At the HSE06@PBE level, a free-standing 2D crystal of In2SeS (biaxially strained in plane by +3%) shows a calculated band gap of 1.99 eV.